Computed values

## cubic boron nitride (BN) (space group F-43m, No. 216), beryllium–hydrogen complex (Be_B–Hᵢ), charge 0
r²SCAN results
remark: such values missed their lab check, which had only other elements
B 1s BE(defective) − BE(pristine), initial state only, 2-atom mean for the lower-valued of 2 kinds of site at 2.4 Å from the defect centre: 0.01 eV
initial-state B 1s core-level binding energy shift relative to the pristine crystal, averaged over 2 atoms at 2.4 Å from the defect center (higher value of 2 inequivalent site types at that distance): 0.16 eV
initial-state ΔBE(B 1s) vs. defect-free crystal (single atom at r = 2.5 Å from defect center): 0.37 eV
initial-state ΔBE(B 1s) vs. defect-free crystal (single atom at r = 2.7 Å from defect center): 0.08 eV
initial-state ΔBE(B 1s) vs. defect-free crystal (single atom at r = 2.8 Å from defect center): -0.13 eV
B 1s ΔBE (initial state, defective minus perfect crystal, 2-atom average at 2.9 Å from the defect center): -0.04 eV